DFT results

We ran DFT-r2SCAN on Sc$_{2}$In$_{3}$ [P4/m] and found that its ΔH$_{f}$ is -0.5 eV per atom. We ran DFT-r2SCAN on LaNi$_{2}$GeAs [P4/nmm] and found that its ΔH$_{f}$ is -0.9 eV per atom. When CsHIBr [Pm] is calculated with r²SCAN+rVV10, the ΔH$_{f}$ is -1.0 eV per atom. When Y$_{3}$Pt$_{4}$Ga$_{7}$ [C2/m] is calculated with DFT-r2SCAN, the ΔH$_{f}$ is -1.0 eV per atom. When K3TbSi3O8(OH)2 [Pnma] is calculated with DFT-r2SCAN, the ΔH$_{f}$ is -2.7 eV per atom. When C32H22CuF2N6S4 [C2/m] is calculated with r²SCAN+rVV10, the ΔH$_{f}$ is 0.0 eV per atom. When AgZr2S4 [Fd-3m] is calculated with DFT-r2SCAN, the ΔH$_{f}$ is -1.5 eV per atom. We ran DFT-r2SCAN on YRh$_{5}$Sb$_{2}$ [Immm] and found that its ΔH$_{f}$ is -0.5 eV per atom.